First-principles data

Q: What does transition-state theory on rev-vdW-DF2//r2SCAN+rVV10 give for the reaction O-H* + Mo(PhEt)2 → O-Mo(PhEt)(PhEt·H)* (Mo(PhEt)2 = bis(ethylbenzene)molybdenum) on methylated amorphous SiO2 (a model of SiOCH), with 2.8 Si-CH3 and 1.4 OH per nm² (1.45 nm² cell, gas at 10 Pa) (remark: this method missed its lab check on sticking probabilities; a lower path may exist; one patch of a glass that a learned potential made; the product can fall back, so it assumes a further step that takes 1 s; the saddle may be that of another motion; the slab may have a lower form)?
A: The log10 of net reaction events per site per second at 150 °C, disregarding competing reactions is -11.2, the log10 of net reaction events per site per second at 250 °C, disregarding competing reactions is -12.0, the log10 of net reaction events per site per second at 350 °C, disregarding competing reactions is -12.5 and the log10 of net reaction events per site per second at 450 °C, disregarding competing reactions is -12.9.